DFT results

crystal, system, method, remark, result
"substrate-free HfO2 film 2 cation layers thick, cut parallel to the (110) plane of the tetragonal P42/nmc crystal", "Miller indices referred to a 3.6 × 3.6 × 5.2 Å cell, clean surface, symmetry-constrained", one-shot HSE06 on r2SCAN+rVV10 orbitals and geometries, this method missed its lab check; keeps its phase only while its symmetry is held; the k-mesh can miss a band edge, E_vac − E_VBM(bulk) averaged over both surfaces 8.39 eV
"free-standing ZrO2 slab (parent phase: monoclinic P21/c, orientation: (010), cation layers: 6)", with 1 adsorbed HF per face in a 27 Å² surface unit cell, HSE06 on r2SCAN+rVV10 geometries, not checked against measurements; sensitive to the arrangement of H; the k-mesh can miss a band edge, VBM depth below the mean vacuum level of the two faces 8.64 eV; mean electron affinity of the two faces 3.19 eV; calculated bandgap energy (counting any surface states) 5.45 eV
a free-standing (101) film of 8 cation layers cut from polar orthorhombic (Pca21) Hf0.5Zr0.5O2, "polar axis c, Hf and Zr in alternate planes, at +3% biaxial strain, bare", HSE06 on r2SCAN+rVV10 geometries, this method missed its lab check; it may have no barrier to the lower form; only metastable; the k-mesh can miss a band edge, ionisation energy from the bulk band edge (polarisation's positive face) 6.51 eV; ionisation energy from the bulk band edge (polarisation's negative face) 7.67 eV